DFT results

DD-r2SCAN run on beta-Ga2O3 [C2/m], N on O's site, on the O site with 3 Ga neighbours at a mean 1.91 Å, net spin 1 μB at charge +2 and 0 μB at charge +1, in a metastable form at charge +1 (remark: the host also self-traps holes; such values missed their lab check) finished: vertical emission energy for radiative hole capture at charge state +1 = 0.91 eV, vertical valence-band-to-defect transition energy, initial charge +2 = 4.59 eV